Computed values

r2SCAN+U predicts that Y2CuGe4O12 (P-1) has a ρ_calc of 4.78 g/cm³ and a decomposition energy ΔE_d (compound minus competing phases) of 19 meV/atom. r2SCAN+U gives In3CrF6 (R-3) a formation energy from the elements of -2.3 eV atom⁻¹. the RPA on the bulk modulus (on r2SCAN's orbitals) gives AlSiCN (Pmc2₁, no. 26) a bulk modulus K calculated within the RPA of 213.9 GPa. r2SCAN gives Mo₂BC (Cmcm, no. 63) a cell volume per atom of 10 A^3/atom.